Simulation summary

Calculations on the (110) surface of CsKSiF6 [F-43m] (12.1 Å film) with DFT-LDA (remark: doubtful: it includes the strain energy of another functional's geometry) yield a surface energy γ of 0.23 J/m^2.

With EAM (force field), we obtain for the (100) PdPt surface [P4/nmm] (5.5 Å film) a surface energy γ of 2.11 J/m^2.

Calculations on the (110) Ti₂AuCu surface [P4mm] (4.5 Å film) with PET-OMAD-S (machine-learned potential) yield a surface energy γ of 1.73 J/m^2.

Calculations on the (110) CsKSe surface [F4̄3m] (11.3 Å film) with AM05 (remark: doubtful: it includes the strain energy of another functional's geometry) yield a surface energy γ of 0.14 J/m^2.